Simulation summary

defect chalcopyrite zinc gallium selenide (#82) was studied in DFT (PBEsol), where its ρ equals 5.252 g/cc, its ⟨dNN⟩ equals 2.427 angstrom, its lattice parameter along the a axis equals 5.505 angstrom, its cell parameter along the c axis equals 10.87 angstrom and its average nearest-neighbor distance at the 3-coordinate Se site equals 2.433 angstrom. When ZnGa2Se4 (I-4) is measured, the density is 5.21 g/cm³ (defect chalcopyrite, structure uncertain) and a = 5.496, c = 10.99 Å (defect chalcopyrite, 298 K, structure uncertain).
Within HSEsol, rhombohedral zinc metatitanate (#148) (using the CdTiO3 cell parameters) is found to have a computed energy gap of 4.60 eV. When unstrained ZnTiO3 (R-3) is measured, the band gap is 3.06 eV.
Within DFT (PBEsol), rhombohedral Ge2SnTiO6 (#160) is found to have a harmonic mean of the directional hole effective masses of 2.070 m0.
Within DFT (PBE), rhombohedral Nb3N2 (#166) (ε_biax = +1% in the (0001) plane) is found to have a DOS near EF (about ±0.2 eV) of 0.473 states/eV per atom, an E(ε) − E(0) of 3.146 meV atom⁻¹ and an average in-plane stress (tensile positive) of 4.152 GPa.